Relaxed structures from a DFT study of C on As's site at the Al core of the 30° Shockley partial in AlAs (F-43m)

They can include metastable forms and reference structures, such as a clean host or a free molecule. Learned potentials proposed many of the starting structures, and made any amorphous part.

The defect in the dipole's cell (Al288As287C, charge -1), relaxed in r2SCAN:
576
Lattice="21.4726 -19.6914 0.9582 20.3661 19.6914 -0.876 0 0 16.0645" pbc="T T T"
As 12.53 9.421 -0.378
Al 14.885 10.207 -0.255
Al 28.746 10.233 -0.315
As 24.168 6.145 -0.177
As 17.295 6.226 -0.206
Al 26.478 6.946 -0.232
Al 19.535 7.394 -0.179
C 19.516 9.409 -0.185
As 26.442 9.402 -0.236
Al 21.417 10.076 -0.18
As 14.896 12.681 -0.227
Al 24.087 13.439 -0.176
Al 17.245 13.487 -0.151
Al 24.25 3.694 -0.121
Al 17.324 3.766 -0.139
As 21.783 12.577 -0.144
As 24.149 15.917 -0.099
As 17.283 15.954 -0.059
Al 22.062 0.424 0.028
Al 15.249 0.45 0.037
Al 19.611 16.796 -0.039
As 13.004 -0.443 0.125
Al 26.909 -2.857 0.223
Al 13.016 -2.911 0.279
As 29.346 -6.95 0.383
As 31.696 -3.599 0.371
Al 10.736 -6.307 0.464
Al 31.68 -6.084 0.474
As 10.78 -3.893 0.47
As 8.393 -7.015 0.593
Al 6.079 -2.923 0.712
Al 34.055 -2.825 0.829
As 6.146 -0.442 0.851
Al 3.911 0.44 0.959
As 41.282 -0.428 1.066
Al 38.982 0.401 1.132
As 34.215 -0.379 1.228
As 4.238 2.885 1.208
Al 6.598 3.688 1.273
As 6.657 6.15 1.374
Al 34.545 3.745 1.476
As 34.584 6.197 1.511
Al 18.563 10.08 1.463
As 32.237 3.02 1.634
Al 9.006 6.939 1.554
Al 11.367 10.264 1.607
As 11.446 2.825 1.663
As 13.718 6.148 1.705
Al 29.945 7.007 1.655
As 16.128 9.426 1.725
As 29.925 9.454 1.673
As 9.598 -0.614 1.756
Al 13.773 3.694 1.78
Al 27.718 3.685 1.826
As 27.655 6.146 1.767
As 20.663 6.218 1.772
Al 16.054 6.977 1.765
Al 22.991 6.97 1.834
As 22.898 9.416 1.753
Al 25.227 10.208 1.752
As 18.394 12.581 1.815
As 25.28 12.665 1.811
Al 20.674 13.486 1.848
As 30.081 -0.429 1.918
As 18.46 2.884 1.888
As 25.415 2.865 1.89
Al 20.758 3.756 1.874
Al 23.053 16.79 1.933
As 23.25 -0.409 2.036
Al 18.61 0.433 2.05
Al 25.558 0.411 2.002
As 20.74 15.954 1.958
As 16.308 -0.402 2.098
Al 11.787 0.411 2.052
As 18.76 -16.823 2.209
Al 21.075 -15.991 2.17
As 21.144 -13.528 2.247
Al 21.138 -6.143 2.25
As 21.078 -3.685 2.179
Al 16.437 -2.86 2.208
Al 23.395 -2.864 2.182
Al 16.525 -12.691 2.308
Al 23.467 -12.706 2.255
As 16.528 -10.234 2.332
As 23.493 -10.244 2.282
Al 18.842 -9.419 2.286
Al 25.823 -9.428 2.325
As 18.821 -6.961 2.267
As 25.813 -6.966 2.296
Al 14.176 -6.162 2.349
As 14.139 -3.701 2.306
As 28.099 -3.687 2.272
Al 30.425 -2.831 2.307
Al 32.215 0.666 2.302
Al 28.145 -6.145 2.367
Al 9.557 -3.017 2.394
As 30.508 -10.274 2.468
Al 11.882 -9.453 2.463
As 11.875 -7.003 2.495
As 32.85 -6.947 2.512
Al 7.219 -6.215 2.609
Al 35.202 -6.169 2.719
As 7.247 -3.761 2.667
Al 7.498 0.411 2.734
As 35.247 -3.705 2.816
Al 37.605 -2.902 2.912
As 2.844 -0.431 2.974
Al 0.552 0.413 3.034
As 37.823 -0.442 3.119
Al 35.522 0.366 3.217
As 7.821 2.824 3.265
As 35.666 2.852 3.444
Al 33.427 6.994 3.54
Al 10.193 3.597 3.604
As 10.191 6.081 3.589
As 12.56 9.422 3.626
Al 31.14 3.823 3.674
As 31.097 6.258 3.66
Al 12.526 6.948 3.689
As 19.498 9.419 3.728
Al 14.921 10.226 3.72
Al 28.744 10.241 3.688
As 14.946 2.864 3.83
As 28.885 2.861 3.823
As 17.22 6.146 3.801
As 24.179 6.143 3.83
Al 19.556 6.972 3.823
Al 26.486 6.962 3.776
As 26.428 9.418 3.754
Al 21.821 10.201 3.813
As 14.887 12.69 3.781
Al 17.239 13.448 3.822
Al 24.146 13.498 3.836
As 21.93 2.893 3.896
Al 17.279 3.696 3.878
Al 24.245 3.689 3.889
As 21.838 12.675 3.858
As 17.273 15.927 3.948
As 24.215 15.968 3.913
As 26.686 -0.418 4.045
Al 22.085 0.434 4.025
Al 28.991 0.383 3.963
Al 19.592 16.788 3.974
As 19.792 -0.408 4.051
Al 15.085 0.418 4.074
As 22.224 -16.814 4.173
Al 17.601 -15.999 4.231
Al 24.553 -15.983 4.181
As 17.606 -3.69 4.211
As 24.573 -3.69 4.213
Al 19.912 -2.863 4.178
Al 26.898 -2.865 4.247
As 12.747 -0.425 4.189
As 17.668 -13.531 4.301
As 24.629 -13.521 4.267
Al 19.982 -12.707 4.263
Al 26.964 -12.705 4.33
As 20 -10.243 4.291
As 27.002 -10.238 4.347
Al 22.322 -9.424 4.287
As 15.351 -6.973 4.341
As 22.306 -6.964 4.267
Al 17.659 -6.147 4.277
Al 24.632 -6.148 4.291
Al 12.952 -2.88 4.299
As 13.062 -10.254 4.44
Al 15.368 -9.428 4.352
As 29.351 -6.945 4.399
As 31.711 -3.59 4.383
Al 29.343 -9.422 4.451
Al 10.677 -6.152 4.486
Al 31.687 -6.08 4.486
As 10.64 -3.658 4.499
As 8.382 -6.995 4.604
Al 6.168 -2.904 4.721
Al 34.093 -2.857 4.829
As 6.437 -0.435 4.817
Al 4.095 0.41 4.942
Al 32.284 0.665 4.892
As 41.217 -0.433 5.094
Al 38.922 0.404 5.167
As 4.269 2.869 5.214
As 34.422 -0.447 5.261
Al 6.617 3.678 5.271
As 6.669 6.144 5.377
Al 34.568 3.75 5.478
As 34.591 6.2 5.531
Al 9.014 6.94 5.561
Al 11.381 10.265 5.612
As 11.398 2.792 5.705
As 32.278 2.999 5.654
As 13.702 6.124 5.727
Al 29.939 7.016 5.684
As 29.915 9.461 5.687
Al 13.744 3.661 5.808
Al 27.707 3.69 5.814
As 27.649 6.151 5.778
Al 16.044 6.945 5.796
Al 23.02 6.948 5.844
As 16.034 9.405 5.772
As 22.979 9.403 5.833
Al 18.369 10.21 5.782
Al 25.29 10.209 5.794
As 25.286 12.666 5.834
As 18.461 2.868 5.902
As 25.404 2.864 5.902
Al 20.778 3.691 5.913
As 20.703 6.142 5.852
As 18.376 12.671 5.86
Al 20.696 13.495 5.875
Al 23.063 16.803 5.936
As 30.275 -0.363 5.961
Al 18.621 0.418 6.035
Al 25.524 0.409 6.033
As 20.748 15.961 5.963
As 16.324 -0.418 6.052
As 23.223 -0.409 6.059
As 18.746 -16.821 6.226
Al 21.064 -15.988 6.188
As 21.074 -3.687 6.201
Al 16.435 -2.872 6.207
Al 23.389 -2.864 6.2
As 21.14 -13.525 6.264
Al 16.53 -12.689 6.324
Al 23.463 -12.698 6.273
As 23.496 -10.236 6.299
Al 18.842 -9.419 6.305
Al 25.828 -9.419 6.345
As 18.818 -6.96 6.29
As 25.822 -6.955 6.314
Al 14.178 -6.171 6.349
Al 21.136 -6.144 6.269
As 14.137 -3.713 6.284
As 28.125 -3.665 6.285
Al 30.457 -2.795 6.32
Al 11.656 0.393 6.271
As 16.528 -10.232 6.354
Al 11.877 -9.458 6.444
As 11.875 -7.009 6.441
Al 28.157 -6.13 6.383
As 30.52 -10.274 6.477
As 32.852 -6.947 6.528
Al 7.225 -6.222 6.639
Al 9.532 -3.013 6.633
Al 35.201 -6.169 6.748
As 7.228 -3.773 6.722
As 35.237 -3.705 6.856
Al 37.596 -2.907 6.929
As 2.873 -0.418 6.92
Al 0.573 0.413 7.001
Al 7.367 0.441 6.96
As 37.775 -0.44 7.173
As 9.54 -0.605 7.256
Al 35.475 0.421 7.305
As 7.782 2.861 7.303
As 35.666 2.884 7.472
Al 10.168 3.614 7.636
As 10.18 6.092 7.609
Al 33.42 7.002 7.554
Al 31.117 3.76 7.666
As 31.104 6.213 7.667
Al 12.52 6.946 7.71
As 12.531 9.42 7.656
Al 28.755 10.233 7.718
As 14.967 2.863 7.844
As 28.848 2.888 7.83
As 17.219 6.145 7.827
Al 26.491 6.947 7.8
As 19.505 9.415 7.847
As 26.453 9.404 7.797
Al 14.876 10.224 7.78
As 14.888 12.686 7.805
Al 29.025 0.437 7.914
As 21.939 2.864 7.939
Al 17.289 3.694 7.893
Al 24.252 3.68 7.912
As 24.181 6.134 7.856
Al 19.545 6.96 7.859
Al 21.827 10.217 7.85
As 21.832 12.678 7.887
Al 17.226 13.488 7.88
Al 24.143 13.492 7.856
As 24.169 15.954 7.933
As 26.722 -0.407 8.033
As 17.284 15.952 7.971
Al 19.614 16.793 7.992
As 19.755 -0.41 8.078
Al 15.238 0.422 8.069
Al 22.064 0.411 8.06
As 22.23 -16.815 8.179
Al 24.561 -15.985 8.184
As 17.586 -3.687 8.231
As 24.579 -3.679 8.227
Al 19.897 -2.864 8.196
As 12.993 -0.459 8.157
Al 17.608 -15.994 8.256
As 17.67 -13.528 8.32
As 24.633 -13.523 8.273
Al 19.984 -12.704 8.282
Al 26.971 -12.715 8.339
As 20.004 -10.242 8.308
Al 22.325 -9.422 8.304
As 22.311 -6.961 8.283
Al 17.646 -6.146 8.295
Al 24.635 -6.14 8.306
Al 13.012 -2.922 8.312
Al 26.908 -2.856 8.255
As 27.01 -10.246 8.36
Al 15.352 -9.425 8.369
As 15.332 -6.966 8.361
As 29.352 -6.95 8.415
As 31.701 -3.601 8.404
As 13.035 -10.232 8.457
Al 29.352 -9.427 8.466
Al 10.736 -6.31 8.497
Al 31.687 -6.087 8.506
As 10.776 -3.897 8.502
As 8.394 -7.015 8.625
Al 6.099 -2.903 8.743
Al 34.061 -2.83 8.862
As 6.151 -0.428 8.883
Al 3.911 0.443 8.991
As 41.285 -0.431 9.098
Al 38.982 0.393 9.165
As 4.238 2.888 9.24
As 34.218 -0.384 9.261
Al 6.599 3.689 9.306
As 6.66 6.151 9.406
Al 34.546 3.743 9.507
As 34.583 6.195 9.543
Al 9.009 6.939 9.588
As 11.442 2.822 9.697
As 32.237 3.018 9.665
As 13.714 6.143 9.743
Al 29.945 7.008 9.69
As 29.919 9.455 9.715
Al 11.379 10.262 9.653
As 9.598 -0.614 9.789
Al 13.767 3.686 9.818
As 27.654 6.148 9.805
Al 16.053 6.955 9.832
As 16.038 9.412 9.809
Al 25.292 10.213 9.818
As 25.292 12.672 9.849
As 30.081 -0.43 9.949
As 18.456 2.869 9.925
As 25.412 2.865 9.929
Al 20.773 3.692 9.94
Al 27.717 3.687 9.861
As 20.701 6.144 9.88
Al 23.019 6.95 9.865
As 22.98 9.406 9.859
Al 18.371 10.215 9.907
As 18.374 12.675 9.898
Al 20.694 13.496 9.915
Al 25.556 0.41 10.037
As 20.742 15.961 9.995
Al 23.058 16.798 9.97
As 16.303 -0.411 10.133
As 23.246 -0.404 10.078
Al 11.786 0.408 10.086
Al 18.606 0.419 10.086
As 18.76 -16.829 10.241
Al 21.073 -15.992 10.202
As 21.077 -3.684 10.213
Al 16.435 -2.867 10.242
Al 23.393 -2.86 10.218
As 21.144 -13.529 10.279
Al 16.524 -12.692 10.34
Al 23.467 -12.707 10.287
As 23.495 -10.244 10.313
Al 18.841 -9.419 10.317
As 18.82 -6.961 10.3
As 25.814 -6.965 10.327
Al 21.137 -6.142 10.282
As 14.136 -3.705 10.34
As 28.1 -3.687 10.303
Al 30.427 -2.832 10.338
Al 32.217 0.664 10.333
As 16.526 -10.235 10.363
Al 25.825 -9.427 10.355
Al 14.174 -6.165 10.383
Al 28.146 -6.145 10.398
Al 9.56 -3.017 10.429
As 30.517 -10.274 10.504
Al 11.878 -9.454 10.5
As 11.873 -7.004 10.53
As 32.854 -6.949 10.549
Al 7.23 -6.21 10.646
As 7.251 -3.757 10.701
Al 35.205 -6.173 10.769
Al 7.501 0.416 10.77
As 35.251 -3.71 10.854
Al 37.612 -2.918 10.958
As 2.845 -0.426 11.008
Al 0.551 0.412 11.068
As 37.827 -0.454 11.154
Al 35.526 0.36 11.25
As 7.822 2.827 11.299
As 35.668 2.847 11.476
Al 10.194 3.598 11.64
As 10.191 6.081 11.624
Al 33.428 6.993 11.572
Al 31.141 3.822 11.706
As 31.098 6.257 11.694
Al 12.526 6.947 11.732
As 12.559 9.421 11.689
Al 28.746 10.242 11.741
Al 26.487 6.963 11.818
As 26.43 9.419 11.836
Al 14.921 10.222 11.844
As 14.886 12.687 11.835
As 14.946 2.864 11.865
As 28.885 2.86 11.856
Al 17.279 3.696 11.916
Al 24.246 3.691 11.93
As 17.22 6.146 11.856
As 24.18 6.145 11.877
Al 19.555 6.972 11.897
Al 21.822 10.201 11.887
As 21.838 12.675 11.914
Al 17.237 13.445 11.944
Al 24.146 13.498 11.874
As 24.215 15.968 11.948
Al 28.992 0.382 11.994
As 21.93 2.897 11.976
As 19.499 9.42 11.965
As 17.273 15.925 12.012
Al 19.593 16.787 12.019
As 19.792 -0.406 12.089
As 26.686 -0.418 12.078
Al 15.084 0.418 12.109
Al 22.085 0.437 12.077
As 22.223 -16.814 12.205
Al 24.553 -15.983 12.214
As 17.606 -3.689 12.246
As 24.573 -3.69 12.246
Al 19.912 -2.861 12.213
As 12.747 -0.425 12.223
Al 17.602 -16 12.263
As 17.668 -13.532 12.332
As 24.629 -13.522 12.298
Al 19.982 -12.707 12.295
As 20 -10.243 12.322
Al 22.322 -9.424 12.318
As 22.306 -6.964 12.298
Al 17.659 -6.147 12.311
Al 24.632 -6.148 12.322
Al 12.952 -2.88 12.333
Al 26.898 -2.865 12.279
Al 26.964 -12.706 12.362
As 27.002 -10.239 12.378
Al 15.368 -9.428 12.384
As 15.351 -6.973 12.375
As 29.351 -6.945 12.43
As 31.712 -3.59 12.414
As 13.062 -10.254 12.473
Al 29.342 -9.422 12.483
Al 10.678 -6.151 12.523
Al 31.687 -6.08 12.522
As 10.64 -3.659 12.535
As 8.382 -6.995 12.644
Al 6.168 -2.904 12.756
As 6.437 -0.436 12.849
Al 34.094 -2.858 12.865
Al 32.285 0.664 12.922
Al 4.095 0.409 12.979
As 41.217 -0.434 13.129
Al 38.922 0.403 13.202
As 4.267 2.869 13.247
As 34.424 -0.448 13.294
Al 6.615 3.676 13.305
As 6.667 6.142 13.41
Al 34.569 3.749 13.508
As 34.592 6.2 13.562
Al 9.01 6.939 13.595
As 11.403 2.796 13.74
As 32.28 2.997 13.685
Al 29.94 7.016 13.719
As 29.923 9.46 13.729
Al 11.365 10.266 13.657
Al 13.751 3.67 13.846
Al 27.709 3.69 13.848
As 13.708 6.13 13.763
As 27.65 6.149 13.816
As 18.465 2.884 13.94
As 25.407 2.866 13.939
Al 16.047 6.969 13.862
Al 22.994 6.969 13.876
As 16.134 9.419 13.857
As 22.898 9.415 13.94
Al 25.226 10.204 13.86
As 18.395 12.583 13.944
As 25.274 12.66 13.873
Al 20.677 13.487 13.943
As 30.277 -0.364 13.992
Al 20.762 3.756 13.979
As 20.666 6.219 13.958
As 20.747 15.956 14.002
Al 23.06 16.796 13.974
As 16.328 -0.408 14.087
As 23.226 -0.411 14.1
Al 18.624 0.432 14.071
Al 25.526 0.411 14.067
Al 21.064 -15.988 14.22
As 21.075 -3.686 14.235
Al 16.437 -2.865 14.242
Al 23.39 -2.865 14.235
Al 18.566 10.078 14.227
As 18.746 -16.822 14.258
As 21.139 -13.525 14.296
Al 23.462 -12.699 14.305
As 23.494 -10.237 14.33
Al 18.843 -9.418 14.337
As 18.82 -6.96 14.322
As 25.821 -6.956 14.344
Al 21.137 -6.144 14.302
As 14.14 -3.708 14.318
As 28.125 -3.665 14.316
Al 11.658 0.397 14.305
Al 16.531 -12.689 14.356
As 16.53 -10.232 14.386
Al 25.825 -9.42 14.375
Al 14.18 -6.167 14.383
Al 28.155 -6.13 14.414
Al 30.456 -2.795 14.351
As 30.508 -10.275 14.513
Al 11.882 -9.456 14.48
As 11.878 -7.008 14.475
As 32.847 -6.946 14.564
Al 7.214 -6.227 14.677
Al 9.528 -3.014 14.668
Al 35.197 -6.168 14.797
As 7.224 -3.778 14.757
As 35.234 -3.703 14.893
Al 37.59 -2.896 14.975
As 2.873 -0.423 14.954
Al 0.574 0.413 15.035
Al 7.364 0.435 14.995
As 37.772 -0.431 15.209
As 9.54 -0.606 15.287
Al 35.472 0.426 15.337
As 7.78 2.856 15.337
As 35.665 2.888 15.505
As 10.177 6.091 15.641
Al 33.422 7.002 15.586
Al 10.168 3.614 15.669
Al 31.12 3.759 15.697
As 31.108 6.211 15.699
Al 12.516 6.948 15.742
Al 29.028 0.436 15.945
As 14.998 2.899 15.877
As 28.851 2.886 15.861
As 21.938 2.879 15.971
As 19.757 -0.405 16.11
As 26.725 -0.408 16.064
As 22.23 -16.815 16.211
Al 24.561 -15.986 16.217
Al 19.899 -2.86 16.228
Al 17.608 -15.992 16.287
As 24.631 -13.524 16.306
Al 19.985 -12.704 16.314
As 20.005 -10.242 16.34
Al 22.325 -9.422 16.337
As 22.311 -6.962 16.314
Al 17.648 -6.143 16.328
Al 24.636 -6.143 16.338
As 17.588 -3.684 16.263
As 24.582 -3.684 16.259
As 17.671 -13.526 16.351
Al 26.968 -12.716 16.372
As 27.002 -10.247 16.392
Al 15.358 -9.424 16.401
As 15.335 -6.965 16.393
As 13.042 -10.232 16.489
Al 29.34 -9.427 16.498
